Simulation summary

1. Pt2AuZn (space group P4/mmm): PET-MAD-S 1.6 (machine-learned potential) ΔEf -0.31 eV/atom
2. Zn2SiGeP2Sb2 (space group P1, No. 1), 2:2 superlattice: MACE-MPA-0 (machine-learned potential) ΔEf -0.11 eV/atom
3. GaTi2Ge (space group P63/mmc, No. 194): DFT-r2SCAN ΔEf -0.35 eV/atom
4. BiMg2Ba2SbH2 (space group P21/m, No. 11), 2:2 superlattice: DFT-PBEsol ΔEf -0.71 eV/atom
5. LiRuSc2 (space group Fm-3m, No. 225): DFT-HSE06 ΔEf -0.42 eV/atom
6. CdMnSe2 (space group P-3m1, No. 164), 3:3 superlattice: DFT-r2SCAN (remark: not the ground state) ΔEf -0.72 eV/atom
7. PtPdLa2Ge4 (space group Amm2, No. 38), 1:1 superlattice: DFT-r2SCAN ΔEf -0.96 eV/atom
8. Pd2AuZn (space group P4/mmm): optB86b-vdW (remark: doubtful: it includes the strain energy of another functional's geometry) ΔEf -0.33 eV/atom
9. AlZnAu2Sc4 (space group R-3m, No. 166): MACE-MPA-0 (machine-learned potential) ΔEf -0.59 eV/atom
10. LaCaTeSe (space group P4/mmm, No. 123), 3:3 superlattice: vdW-DF-cx (remark: doubtful: it includes the strain energy of another functional's geometry) ΔEf -1.84 eV/atom
11. Zr2Hf2C (space group P4/mmm, No. 123), 1:1 superlattice: PET-OMAD-S (machine-learned potential) ΔEf -0.31 eV/atom
12. NbTaLi2O4 (space group P-6m2, No. 187), 3:3 superlattice: DFT-PBEsol ΔEf -2.51 eV/atom
13. GeSc2S2Te2 (space group Imm2, No. 44): WC (remark: doubtful: it includes the strain energy of another functional's geometry) ΔEf -1.04 eV/atom
14. Ag4Au2PtNi (space group Pc, No. 7), 2:2 superlattice: DFT-r2SCAN ΔEf 0.04 eV/atom
15. Ga8La2MgCa (space group P-4m2, No. 115), 1:1 superlattice: DFT-r2SCAN ΔEf -0.43 eV/atom
16. Cu2LaCaSi2Ge2 (space group Amm2, No. 38), 1:1 superlattice: PET-OMat-S (machine-learned potential) ΔEf -0.50 eV/atom
17. GaAlCr5Mo (space group P-4m2, No. 115), 2:2 superlattice: DFT-r2SCAN ΔEf 0.11 eV/atom
18. PbSnIr (space group P4/mmm, No. 123), 2:2 superlattice: rSCAN ΔEf -0.13 eV/atom
19. Zn2NaCsAs2 (space group P4mm, No. 99): PET-OMat-S (machine-learned potential) ΔEf -0.40 eV/atom
20. Zn4Eu2Si3Ge (space group Amm2, No. 38): DFT-PBEsol ΔEf -0.44 eV/atom
21. Ga2CoMgBa (space group P4/mmm, No. 123): MACE-MPA-0 (machine-learned potential) ΔEf -0.26 eV/atom
22. CrN (space group Pnma, No. 62): DFT (LDA) (remark: doubtful: it includes the strain energy of another functional's geometry) ΔEf -0.91 eV/atom; vs measured: CrN (Fm-3m): formation enthalpy = -123.1 kJ/mol, or -0.6379 eV/atom (298 K)
23. MnFeW2P4 (space group P-6m2), 2 + 2 superlattice: DFT-PBEsol ΔEf -0.57 eV/atom
24. InBiO3 (space group P63/mmc, No. 194): MACE-MPA-0 (machine-learned potential) ΔEf -1.53 eV/atom